{"formula": "the second transition state in the aqueous cleavage of the Ga-P bond of Ga(OH)2(H2O)-PH2 (a cluster model of GaP) by H3PO4", "case": "no further explicit waters, etchant at 1 mol/L, a path on which the metal first binds the new group; at this point: 3 H transfers", "xc": "ωB97M-V/SMD//B3LYP-D4", "Ga-P Wiberg bond order (bond to the leaving group)": 0.80, "intrinsic atomic orbital charge on the central Ga [e]": 1.18, "intrinsic atomic orbital charge on the leaving P [e]": 0.02}
{"formula": "the first intermediate in the aqueous cleavage of the Ga-P bond of GaCl2(H2O)-PH2 (a cluster model of GaP) by HCl", "case": "3 further explicit waters, etchant at 1 mol/L, its parts already together, a path on which the metal first binds the new group; at this point: with the bond whole and no new group other than water on the metal", "xc": "ωB97M-V/SMD//B3LYP-D4", "Ga-P Wiberg bond order (bond to the leaving group)": 0.59}